Computed values

When Ce2Rh3Be (#166) is calculated with r²SCAN, the absorption of a small sphere in water (400 to 700 nm) is 9.7 μm²/μm³ and the absorption of a small sphere in water (700 to 1350 nm) is 3.5 μm²/μm³. We ran r²SCAN on Zr6BBi2 (#189) and found that its absorption of a small sphere in water (400 to 700 nm) is 13 μm²/μm³ and its absorption of a small sphere in water (700 to 1350 nm) is 4.1 μm²/μm³. When Sc2Rh5BeB2 (P4/mbm) is calculated with r²SCAN, the absorption of a small sphere in water (400 to 700 nm) is 13 μm²/μm³ and the absorption of a small sphere in water (700 to 1350 nm) is 5.5 μm²/μm³. When Ca3AgIn (#63) is calculated with r²SCAN, the absorption of a small sphere in water (400 to 700 nm) is 43 μm²/μm³ and the absorption of a small sphere in water (700 to 1350 nm) is 5.3 μm²/μm³. When La2MgCu3 (#164) is calculated with r²SCAN, the absorption of a small sphere in water (400 to 700 nm) is 22 μm²/μm³ and the absorption of a small sphere in water (700 to 1350 nm) is 5.9 μm²/μm³. We ran r²SCAN on Mg7Ni2Cu2 (#12) and found that its absorption of a small sphere in water (400 to 700 nm) is 15 μm²/μm³ and its absorption of a small sphere in water (700 to 1350 nm) is 3.8 μm²/μm³. When Ag3ZnAl2 (#74) is calculated with r²SCAN, the absorption of a small sphere in water (400 to 700 nm) is 13 μm²/μm³ and the absorption of a small sphere in water (700 to 1350 nm) is 2.5 μm²/μm³. When V4GeC2Sb (#187) is calculated with r²SCAN, the absorption of a small sphere in water (400 to 700 nm) is 16 μm²/μm³ and the absorption of a small sphere in water (700 to 1350 nm) is 4.7 μm²/μm³. When Y2Cu4AlSi3 (#115) is calculated with r²SCAN, the absorption of a small sphere in water (400 to 700 nm) is 14 μm²/μm³ and the absorption of a small sphere in water (700 to 1350 nm) is 7.8 μm²/μm³. When Ag2AuSiS4 (#121) is calculated with r²SCAN, the absorption of a small sphere in water (400 to 700 nm) is 5.4 μm²/μm³ and the absorption of a small sphere in water (700 to 1350 nm) is 12 μm²/μm³. We ran r²SCAN on BaAuGa (#198) and found that its absorption of a small sphere in water (400 to 700 nm) is 20 μm²/μm³ and its absorption of a small sphere in water (700 to 1350 nm) is 5.2 μm²/μm³. We ran r²SCAN on Pd2AuAl2 (#36) and found that its absorption of a small sphere in water (400 to 700 nm) is 22 μm²/μm³ and its absorption of a small sphere in water (700 to 1350 nm) is 5.0 μm²/μm³. We ran r²SCAN on LaCo2As2 (I4/mmm) and found that its absorption of a small sphere in water (400 to 700 nm) is 18 μm²/μm³ and its absorption of a small sphere in water (700 to 1350 nm) is 7.2 μm²/μm³. When Zr6AlTe2 (#189) is calculated with r²SCAN, the absorption of a small sphere in water (400 to 700 nm) is 16 μm²/μm³ and the absorption of a small sphere in water (700 to 1350 nm) is 3.7 μm²/μm³. When Yb2AlSi2 (#127) is calculated with r²SCAN, the absorption of a small sphere in water (400 to 700 nm) is 13 μm²/μm³ and the absorption of a small sphere in water (700 to 1350 nm) is 6.7 μm²/μm³. We ran r²SCAN on Sc2NiPt (#123) and found that its absorption of a small sphere in water (400 to 700 nm) is 24 μm²/μm³ and its absorption of a small sphere in water (700 to 1350 nm) is 8.2 μm²/μm³. When Sc4Au2ZnGa (#166) is calculated with r²SCAN, the absorption of a small sphere in water (400 to 700 nm) is 17 μm²/μm³ and the absorption of a small sphere in water (700 to 1350 nm) is 11 μm²/μm³. When Ir2Ga (Cmc21) is calculated with r²SCAN, the absorption of a small sphere in water (400 to 700 nm) is 11 μm²/μm³ and the absorption of a small sphere in water (700 to 1350 nm) is 3.4 μm²/μm³. We ran r²SCAN on Hf6MoPd (#139) and found that its absorption of a small sphere in water (400 to 700 nm) is 14 μm²/μm³ and its absorption of a small sphere in water (700 to 1350 nm) is 5.4 μm²/μm³. When Au6SnBi (Pmm2) is calculated with r²SCAN, the absorption of a small sphere in water (400 to 700 nm) is 14 μm²/μm³ and the absorption of a small sphere in water (700 to 1350 nm) is 3.4 μm²/μm³. When ErZnGa (P63mc) is calculated with r²SCAN, the absorption of a small sphere in water (400 to 700 nm) is 15 μm²/μm³ and the absorption of a small sphere in water (700 to 1350 nm) is 2.6 μm²/μm³. When Hf6Al7 (R-3m) is calculated with r²SCAN, the absorption of a small sphere in water (400 to 700 nm) is 13 μm²/μm³ and the absorption of a small sphere in water (700 to 1350 nm) is 3.6 μm²/μm³. When Zr6ZnAl (#123) is calculated with r²SCAN, the absorption of a small sphere in water (400 to 700 nm) is 14 μm²/μm³ and the absorption of a small sphere in water (700 to 1350 nm) is 3.9 μm²/μm³. We ran r²SCAN+rVV10 on rock-salt SnSe (Fm-3m) and found that its absorption of a small sphere in water (400 to 700 nm) is 8.3 μm²/μm³ and its absorption of a small sphere in water (700 to 1350 nm) is 2.1 μm²/μm³. We ran r²SCAN on Y2IrSn (P4/mmm) and found that its absorption of a small sphere in water (400 to 700 nm) is 16 μm²/μm³ and its absorption of a small sphere in water (700 to 1350 nm) is 4.9 μm²/μm³. When CrIrPd2 (#123) is calculated with r²SCAN, the absorption of a small sphere in water (400 to 700 nm) is 14 μm²/μm³ and the absorption of a small sphere in water (700 to 1350 nm) is 2.7 μm²/μm³. We ran r²SCAN on MgZrIrPt (#119) and found that its absorption of a small sphere in water (400 to 700 nm) is 17 μm²/μm³ and its absorption of a small sphere in water (700 to 1350 nm) is 3.5 μm²/μm³. We ran r²SCAN on YFeBC (#129) and found that its absorption of a small sphere in water (400 to 700 nm) is 17 μm²/μm³ and its absorption of a small sphere in water (700 to 1350 nm) is 8.7 μm²/μm³. We ran r²SCAN on PrCr2Si2C (#123) and found that its absorption of a small sphere in water (400 to 700 nm) is 13 μm²/μm³ and its absorption of a small sphere in water (700 to 1350 nm) is 5.6 μm²/μm³. When CrPd3Pt4 (#139) is calculated with r²SCAN, the absorption of a small sphere in water (400 to 700 nm) is 12 μm²/μm³ and the absorption of a small sphere in water (700 to 1350 nm) is 2.7 μm²/μm³. We ran r²SCAN on TaPt3 (#194) and found that its absorption of a small sphere in water (400 to 700 nm) is 7.4 μm²/μm³ and its absorption of a small sphere in water (700 to 1350 nm) is 2.9 μm²/μm³. When TiFeCo6 (#123) is calculated with r²SCAN, the absorption of a small sphere in water (400 to 700 nm) is 11 μm²/μm³ and the absorption of a small sphere in water (700 to 1350 nm) is 3.7 μm²/μm³.